{"formula": "Ti2PtPdCu2Al2", "sg": "#115", "xc": "DFT-PBEsol", "density of electronic states g(E) within roughly 0.2 eV on either side of the Fermi level [states/eV per atom]": 0.468, "modulus of rigidity (Hill average) [GPa]": 45.67, "Young's modulus E in the Hill approximation [GPa]": 125.8, "single-crystal elastic constant C11 [GPa]": 269.5, "single-crystal elastic constant C12 [GPa]": 79.26, "single-crystal elastic constant C13 [GPa]": 161.9}
{"formula": "NbPd2", "sg": "#71", "xc": "WC", "density of electronic states g(E) within roughly 0.2 eV on either side of the Fermi level [states/eV per atom]": 0.627, "Fermi velocity averaged over the Fermi surface [10⁵ m/s]": 5.396}
{"formula": "MgRhCu2", "sg": "#139", "xc": "DFT-HSE06", "density of electronic states g(E) within roughly 0.2 eV on either side of the Fermi level [states/eV per atom]": 0.379, "Fermi velocity averaged over the Fermi surface [10⁵ m/s]": 6.373}
{"formula": "ScMnNi4", "sg": "F-43m", "xc": "r2SCAN+rVV10", "density of electronic states g(E) within roughly 0.2 eV on either side of the Fermi level [states/eV per atom]": 0.727, "degree of spin polarisation around EF [%]": -64.89, "largest atomic spin magnetic moment [μB]": 4.099}
{"formula": "Ta2GaC", "sg": "R3m", "xc": "DFT-HSE06", "density of electronic states g(E) within roughly 0.2 eV on either side of the Fermi level [states/eV per atom]": 0.295, "Fermi velocity averaged over the Fermi surface [10⁵ m/s]": 6.434}
{"formula": "La2B3C", "sg": "#44", "xc": "MS0", "density of electronic states g(E) within roughly 0.2 eV on either side of the Fermi level [states/eV per atom]": 0.361}
{"formula": "Pd2PtAu", "sg": "#123", "xc": "MN15-L", "density of electronic states g(E) within roughly 0.2 eV on either side of the Fermi level [states/eV per atom]": 1.364, "Fermi velocity averaged over the Fermi surface [10⁵ m/s]": 2.827}
{"formula": "ScPt2Cu", "sg": "#139", "xc": "LDA (VWN)", "density of electronic states g(E) within roughly 0.2 eV on either side of the Fermi level [states/eV per atom]": 0.342, "Fermi velocity averaged over the Fermi surface [10⁵ m/s]": 6.195}
{"formula": "TiNiCuAl", "sg": "F-43m", "xc": "DFT (LDA)", "density of electronic states g(E) within roughly 0.2 eV on either side of the Fermi level [states/eV per atom]": 0.516, "Fermi velocity averaged over the Fermi surface [10⁵ m/s]": 3.142}
{"formula": "CrMoPt8", "sg": "P4/m", "xc": "DFT-r2SCAN", "density of electronic states g(E) within roughly 0.2 eV on either side of the Fermi level [states/eV per atom]": 1.022, "degree of spin polarisation around EF [%]": 9.49, "largest atomic spin magnetic moment [μB]": 3.113}
{"formula": "Pd5CdP", "sg": "P4/mmm", "xc": "r2SCAN+rVV10+SOC", "density of electronic states g(E) within roughly 0.2 eV on either side of the Fermi level [states/eV per atom]": 0.320}
{"formula": "silver gallate (AgGaO2)", "sg": "#122", "xc": "vdW-DF-cx", "density of electronic states g(E) within roughly 0.2 eV on either side of the Fermi level [states/eV per atom]": 0.216}
{"formula": "Co2NiAl3", "sg": "#123", "case": "on the lattice of Co2PtAl3", "xc": "DFT-PBEsol", "density of electronic states g(E) within roughly 0.2 eV on either side of the Fermi level [states/eV per atom]": 0.404}
{"formula": "Pd2AuIn4", "sg": "#12", "xc": "BLYP", "density of electronic states g(E) within roughly 0.2 eV on either side of the Fermi level [states/eV per atom]": 0.424}
{"formula": "CaScZn4", "sg": "#216", "case": "on the lattice of CaYZn4", "xc": "DFT (LDA)", "density of electronic states g(E) within roughly 0.2 eV on either side of the Fermi level [states/eV per atom]": 0.506}
{"formula": "MgTiCuZn", "sg": "#216", "case": "+3% biaxial strain in the (110) plane", "xc": "DFT-PBEsol", "density of electronic states g(E) within roughly 0.2 eV on either side of the Fermi level [states/eV per atom]": 0.546, "Fermi velocity averaged over the Fermi surface [10⁵ m/s]": 4.048, "E(ε) − E(0) [meV/atom]": 17.17, "average in-plane stress (tensile positive) [GPa]": 5.743}
{"formula": "Rh3CuNi4", "sg": "P4/mmm", "xc": "MS1", "density of electronic states g(E) within roughly 0.2 eV on either side of the Fermi level [states/eV per atom]": 0.957, "degree of spin polarisation around EF [%]": -31.48, "largest atomic spin magnetic moment [μB]": 0.974}
{"formula": "perovskite Ti3AlC", "case": "+1.2% biaxial strain in the (001) plane", "xc": "HSE03", "density of electronic states g(E) within roughly 0.2 eV on either side of the Fermi level [states/eV per atom]": 0.498, "E(ε) − E(0) [meV/atom]": 5.017, "average in-plane stress (tensile positive) [GPa]": 4.477}
{"formula": "SrCaAu2Ga2", "sg": "P-3m1", "case": "+1.5% uniaxial strain along [1-100]", "xc": "DFT-r2SCAN", "density of electronic states g(E) within roughly 0.2 eV on either side of the Fermi level [states/eV per atom]": 0.493, "E(ε) − E(0) [meV/atom]": 1.657, "uniaxial stress σ (positive in tension) [GPa]": 1.540}
{"formula": "AuAg", "sg": "#129", "xc": "DFT-HSE06", "remark": "doubtful: the k-mesh, or the interpolation on it, may be too coarse", "density of electronic states g(E) within roughly 0.2 eV on either side of the Fermi level [states/eV per atom]": 0.196, "Fermi velocity averaged over the Fermi surface [10⁵ m/s]": 14.12}
{"formula": "SnGeSi", "sg": "#12", "case": "-0.8% biaxial strain in the (100) plane", "xc": "BEEF-vdW", "density of electronic states g(E) within roughly 0.2 eV on either side of the Fermi level [states/eV per atom]": 0.028, "E(ε) − E(0) [meV/atom]": 1.441, "average in-plane stress (tensile positive) [GPa]": -1.017}
{"formula": "LaPtSn3", "sg": "#107", "xc": "N12", "density of electronic states g(E) within roughly 0.2 eV on either side of the Fermi level [states/eV per atom]": 0.344}
{"formula": "BaPtAlSn2", "sg": "#44", "xc": "DFT-r2SCAN", "density of electronic states g(E) within roughly 0.2 eV on either side of the Fermi level [states/eV per atom]": 0.300}
{"formula": "Pt3S", "sg": "#63", "xc": "vdW-DF-cx", "density of electronic states g(E) within roughly 0.2 eV on either side of the Fermi level [states/eV per atom]": 0.654}
{"formula": "BaMn2BiAs", "sg": "#107", "xc": "DFT (LDA)", "remark": "not the ground state", "density of electronic states g(E) within roughly 0.2 eV on either side of the Fermi level [states/eV per atom]": 0.784, "degree of spin polarisation around EF [%]": -16.91, "largest atomic spin magnetic moment [μB]": 2.006}
{"formula": "NbRhCoZn", "sg": "#119", "case": "at 20 GPa", "xc": "DFT-HSE06", "density of electronic states g(E) within roughly 0.2 eV on either side of the Fermi level [states/eV per atom]": 0.268, "Fermi velocity averaged over the Fermi surface [10⁵ m/s]": 6.740}
{"formula": "antiperovskite Co3CuN", "xc": "SOGGA11", "density of electronic states g(E) within roughly 0.2 eV on either side of the Fermi level [states/eV per atom]": 1.368, "degree of spin polarisation around EF [%]": -67.44, "modulus of rigidity (Hill average) [GPa]": 99.38, "Young's modulus E in the Hill approximation [GPa]": 256.6, "single-crystal elastic constant C11 [GPa]": 375.1, "single-crystal elastic constant C12 [GPa]": 119.4}
{"formula": "IrCu7", "sg": "#123", "xc": "r2SCAN+SOC", "density of electronic states g(E) within roughly 0.2 eV on either side of the Fermi level [states/eV per atom]": 0.479}
{"formula": "CaLa2Al2", "sg": "#65", "xc": "rVV10", "density of electronic states g(E) within roughly 0.2 eV on either side of the Fermi level [states/eV per atom]": 1.326}
{"formula": "AlCoCuNi", "sg": "Pmmm", "xc": "DFT (LDA)", "density of electronic states g(E) within roughly 0.2 eV on either side of the Fermi level [states/eV per atom]": 0.825, "Fermi velocity averaged over the Fermi surface [10⁵ m/s]": 2.337, "degree of spin polarisation around EF [%]": -44.86, "largest atomic spin magnetic moment [μB]": 0.590}
{"formula": "Fe3Al2Si", "sg": "#123", "xc": "BEEF-vdW", "remark": "doubtful: it relaxed to a cell whose proportions differ from the given one's by over 8%", "density of electronic states g(E) within roughly 0.2 eV on either side of the Fermi level [states/eV per atom]": 0.955, "degree of spin polarisation around EF [%]": -46.08, "largest atomic spin magnetic moment [μB]": 0.719}
{"formula": "MgZrRh", "sg": "#129", "xc": "DFT (LDA)", "density of electronic states g(E) within roughly 0.2 eV on either side of the Fermi level [states/eV per atom]": 0.549}